DFT results

Crystal & Space group & Method & Frequency ω of the strongest infrared-active mode [cm^-1] & IR intensity of the most intense mode [km/mol] & IR intensity summed over all modes [km/mol] & Highest longitudinal-optic (LO) polar mode frequency [cm^-1] \\
\hline
Lu$_{4}$Hf$_{3}$O$_{12}$ & P-1 & DFT-r2SCAN & 353 & 3015 & 16916 & 716 \\
Ga$_{4}$SiO$_{8}$ & C2/m & DFT-r2SCAN & 366 & 2044 & 9518 & 949 \\